Computed values

Ti2CrGa2 [P4/mbm, #127] by r2SCAN meta-GGA → formation energy -0.33 eV per atom
ZrWCSi [R3m, #160] by MACE-MPA-0 (machine-learned potential) → atomic volume 14.2 Å³ per atom
ordered TiCoSi0.5Ge0.5 [Pm, #6], Pm atomic arrangement with 42% mixed pairs by DFT (PBEsol) → formation energy -0.79 eV per atom
C20H16Br4FeS8Se8 [P-1, #2], uniaxially strained by +0.5% along [010] by SOGGA → total magnetic moment per atom 0.08 μB per atom
Cs2NaSbO4 [I-4, #82] by DFT (PBEsol) → formation energy -1.62 eV per atom
HfNb2P [Cmcm, #63], at 5 GPa by BEEF-vdW → theoretical energy band gap 0.00 eV
In2GaAs3 [I4/mmm, #139] by r2SCAN meta-GGA → average DOS within approximately ±0.2 eV of the Fermi level 0.518 states/eV per atom
SrOsF6 [R-3m, #166] by r2SCAN meta-GGA → formation energy -2.77 eV per atom
Ru7Co [R-3m] by DFT (PBEsol) → average DOS within approximately ±0.2 eV of the Fermi level 1.415 states/eV per atom, spin polarization near the Fermi level -9.53 %, highest spin magnetic moment among all atomic sites 1.342 μB
C10H8I2N2Ni [C2/c, #15] by r2SCAN+rVV10 → formation energy -0.10 eV per atom
Mo4C3 [R-3m, #166] by r2SCAN meta-GGA → average DOS within approximately ±0.2 eV of the Fermi level 0.470 states/eV per atom, Voigt–Reuss–Hill shear modulus 121.0 GPa, aggregate Young's modulus Y (VRH) 316.7 GPa, elastic stiffness constant C11 472.1 GPa, elastic stiffness constant C12 168.8 GPa, elastic stiffness constant C13 181.6 GPa
β-TeO3 by SG4 → Voigt–Reuss–Hill shear modulus 101.3 GPa, aggregate Young's modulus Y (VRH) 225.5 GPa, elastic stiffness constant C11 199.9 GPa, elastic stiffness constant C12 -19.96 GPa, elastic stiffness constant C13 80.80 GPa, elastic stiffness constant C33 259.4 GPa
Ti12CO3N2 [Cmm2, #35] by DFT (PBEsol) → atomic volume 12.1 Å³ per atom
β-CuCNS [R3m, #160], uniaxially strained by -1.6% along [11-20] by GLLB-SC (remark: doubtful) → CBM effective mass 1.72 m0
Pd5Li2Sb [I4/mmm, #139] by PET-OMat-S (machine-learned potential) → atomic volume 15.0 Å³ per atom
C10H6Al2F4N4 [C2/m] by r2SCAN+D3(BJ) → atomic volume 11.6 Å³ per atom